First-principles data

| compound | space group | system | functional | V/N [Å3/atom] |
|---|---|---|---|---|
| Zr-Ir-Rh-Pd compound Zr8Ir5RhPd2 | Cm, #8 | - | PET-OMat-S (machine-learned potential) | 18.7 |
| molybdenum chromium nitride (Mo2CrN) | P6_3/mmc, #194 | - | r2SCAN | 12.8 |
| MgZn2Cl6 | C2/m | -0.75% biaxial strain in the (001) plane | r2SCAN+rVV10 | 21.2 |
| Sc3Sb2Bi | P6_3/mmc, #194 | - | MACE-MPA-0 (machine-learned potential) | 26.2 |
| Mn-Os-Al compound MnOs3Al2 | Cmmm, #65 | at 8 GPa | CHGNet 0.3.0 (machine-learned potential) | 13.2 |
| Hf2Ni6B | Fm-3m | - | vdW-DF2 | 13.2 |
| gallium tantalum niobium oxide (Ga4TaNb3O16) | C2, #5 | -1.2% uniaxial strain along [001] | PET-OMat-S+D3(BJ) (machine-learned potential) | 10.8 |
| Ta2MoSi2C5 | P3m1, #156 | - | PET-OMat-S (machine-learned potential) | 12.5 |